First-principles data

## Nb6AlSn (space group Pm-3, cubic)
DFT-r2SCAN results
Curie temperature: 34 K
mean field temperature: 37 K
Curie Weiss temperature: 37 K
magnon bandwidth: 114 meV

## La2RuSi2 (space group C2/m)
DFT-r2SCAN results
energy above hull: 54 meV/atom
cohesive energy: 5.48 eV/atom
states at Fermi level: 0.47 per eV per atom
unenhanced Sommerfeld coefficient: 5.55 mJ/(mol K²)
density: 6.31 g/cm³

## TiV2Ga2 (space group P4/mbm, tetragonal)
DFT-r2SCAN results
Curie Weiss temperature: 13 K

## VMnFe4Si2 (space group R-3m)
r2SCAN + spin-orbit coupling results
magnetic anisotropy constant: 0.11 MJ/m³
magnetic anisotropy energy: 0.020 meV per magnetic atom
magnetic anisotropy field: 0.51 T
magnetic hardness parameter: 0.69
bound on the energy product: 58 kJ/m³

## hexagonal C(0001)/tetragonal TaAs(001)
r2SCAN+rVV10 results
work of separation: 0.39 J/m²
shortest distance across: 3.40 Å
contact potential: -0.08 eV

## PdAu2Bi2Sb2 (space group C2/m, monoclinic)
r2SCAN+rVV10 results
quadrupole coupling size (Au): 183 MHz
highest NQR line (Au): 92.7 MHz

## C36H34N2 (space group P-1, triclinic)
r2SCAN+rVV10 shifted to the HSE06 gap results
Abbe number: 5.7

## Sr2MgIrO6 (space group I4/m, tetragonal)
DFT-r2SCAN results
sizes of spin moments (with spin-orbit coupling, Ir): 1.04 μB
sizes of spin moments (with spin-orbit coupling, O): 0.15 μB

## Y3InGa3 (space group C2/m, monoclinic)
DFT-r2SCAN results
magnetic moment: 0.00 μB per atom

## LiI (space group Fm-3m)
HSE06+D3 results
TO phonon at Γ: 174 cm⁻¹
experiment: zone-centre TO phonon 141.6 cm⁻¹ (300 K)

## LaRhPtAl5 (space group Imm2, orthorhombic)
DFT-r2SCAN results
field gradient Vzz (Pt): 4.96 ×10²¹ V/m²
field gradient's asymmetry (Pt): 0.12

## Zn5Te4S (space group Imm2, orthorhombic)
r2SCAN+rVV10 results
rms displacement along one axis at 298 K (Zn): 0.120 Å
rms displacement along one axis at 298 K (Te): 0.103 Å
rms displacement along one axis at 298 K (S): 0.100 Å

## tetragonal Si3Ge(210) [diamond structure (310)]/monoclinic MgMoO4(110)
r2SCAN+rVV10 results
work of separation: 0.65 J/m²
interface dipole: 1.54 eV

## PbBi2Te4/Bi2Te2S vdW heterojunction
r2SCAN+rVV10 with HSE06 band edges results
remark: this method failed a lab check: barrier for holes
hole barrier from the lower sheet into the upper: -0.036 eV

## LaIrIn4 (space group Pmma, orthorhombic)
DFT-r2SCAN results
field gradient Vzz (Ir): -7.00 ×10²¹ V/m²
field gradient's asymmetry (Ir): 0.25

## Co2Si contact to β-Ga2O3(-201)
DFT-r2SCAN results
interface energy: 1.46 J/m²

## CuZn2GaTe4 (space group I-42m, tetragonal), neutral missing Ga atom, Ga-rich
r2SCAN+rVV10 results
remark: ends as Cu on Ga's site, 4.3 Å from a vacancy of Cu
formation energy: 1.95 eV

## La2Ni9Al (space group Cmmm, orthorhombic)
r2SCAN + spin-orbit coupling results
magnetic anisotropy constant: 0.14 MJ/m³
magnetic anisotropy energy: 0.049 meV per magnetic atom

## Al4SnSe7 (space group Pc, monoclinic), missing Al atom, site 2a at 0.5 0.07 0.0
DFT-HSE06 results
remark: further charges may be stable
transition level above valence band (+3/+1): 0.34 eV
transition level below conduction band (+3/+1): 2.87 eV
transition level above valence band (+1/-1): 0.71 eV
transition level below conduction band (+1/-1): 2.50 eV

## Ba2BN2F (space group Pnma), F on N's site, site 4c at 0.31 0.25 0.74
r2SCAN with HSE06 band edges results
transition level above valence band (+2/0): 0.95 eV
transition level below conduction band (0/-1): 0.34 eV
transition level below conduction band (-1/-2): 0.01 eV

## Na2Ir(OH)6 (space group P-1, triclinic), 193Ir Mössbauer spectrum
r2SCAN+rVV10 results
quadrupole splitting (Ir): -5.49 mm/s
field gradient Vzz (Ir): -33.4 ×10²¹ V/m²
field gradient's asymmetry (Ir): 0.63

## Fe2CoNi8 (space group C2/m)
r2SCAN + spin-orbit coupling results
orbital moments (spins along b, Fe): 0.053 μB
orbital moments (spins along [1 0 −4], Fe): 0.055 μB
orbital moments (spins along [1 0 −4], Co): 0.092 μB

## Ca2Zr3O8 (space group C2/m, monoclinic), Cl atom occupying an O lattice site, site 4i at 0.4 0 0.57, in the growth that favours it most
r2SCAN with HSE06 band edges results
remark: further charges may be stable
formation energy with Fermi level in mid gap: -0.63 eV

## RbZr2(PO4)3 (space group R-3c, rhombohedral), at 300 K
DFT-r2SCAN results
frequency below which heat is carried in 100 nm grains (90%): 303 cm-1

## YV2Ga4 (space group I4/mmm)
DFT-r2SCAN results
Neel temperature: 825 K
mean field temperature: 1150 K
Curie Weiss temperature: -478 K
magnon bandwidth: 575 meV
fastest magnon speed: 130 km/s
slowest magnon speed: 110 km/s

## LaAu2Ge (space group P6_3/mmc, hexagonal), 197Au Mössbauer spectrum
DFT-r2SCAN results
quadrupole splitting (Au): 0.32 mm/s
field gradient Vzz (Au): 3.06 ×10²¹ V/m²
field gradient's asymmetry (Au): 0.00

## YP3O9 (space group C222_1, orthorhombic), at 300 K
DFT-r2SCAN results
lattice thermal conductivity: 1.9 W/(m K)
isotopically pure lattice thermal conductivity: 1.9 W/(m K)
lattice thermal conductivity in 100 nm grains: 1.7 W/(m K)
lattice thermal diffusivity: 0.93 mm²/s
heat capacity weighted anharmonic linewidth percent of frequency: 2.5

## PdAuZn6 (space group C2/m, monoclinic)
DFT-r2SCAN results
quadrupole coupling size (Au): 111 MHz
highest NQR line (Au): 63.0 MHz

## NaZnPO4 (space group P2_1/c, monoclinic), at 300 K
DFT-r2SCAN results
lattice thermal conductivity (a): 2.1 W/(m K)
lattice thermal conductivity (b): 2.2 W/(m K)
lattice thermal conductivity (c): 2.5 W/(m K)

## BaMnRhO6 (space group P312)
DFT-r2SCAN results
mean spins with what they induce (Mn): 2.51 μB
mean spins with what they induce (Rh): 2.51 μB

## BaHgSe2 (space group Pmc2_1, orthorhombic), Mn atom occupying a Hg lattice site, site 2b at 0.5 0.14 0.51, in the growth that favours it most
r2SCAN+rVV10 with HSE06 band edges results
formation energy with Fermi level at valence band top (charge +3): -0.14 eV
formation energy with Fermi level at valence band top (charge +2): -0.20 eV
formation energy with Fermi level at valence band top (charge +1): -0.12 eV
formation energy with Fermi level at valence band top (charge 0): 0.22 eV

## Co5Pt4 (space group I4/mmm, tetragonal)
DFT-r2SCAN results
least unscreened plasma energy over polarisations: 5.55 eV
lowest plasmon: 23.46 eV